First-principles data

Q: What does PBEsol give for Ca$_4$Ga$_2$Ir$_3$RuSi$_2$ (Fmm2, No. 42)?
A: The longitudinal speed of sound in a polycrystal is 4.356 km/s, the transverse speed of sound in a polycrystal is 2.574 km/s and the elastic Debye temperature is 312.4 K.

Task: estimate the PBEsol result for AlIrOsTi (F$\bar{4}$3m, No. 216).
Answer: longitudinal speed of sound in a polycrystal 5.827 km/s, transverse speed of sound in a polycrystal 3.318 km/s and elastic Debye temperature 456.9 K

Task: estimate the PBEsol result for ZrSi5N8 (F-43m).
Answer: longitudinal speed of sound in a polycrystal 10.08 km/s, transverse speed of sound in a polycrystal 5.540 km/s and elastic Debye temperature 877.9 K

Q: What does rVV10 give for Cd5HgS4Se2 (C2)?
A: The longitudinal speed of sound in a polycrystal is 3.101 km/s, the transverse speed of sound in a polycrystal is 1.704 km/s and the elastic Debye temperature is 195.6 K.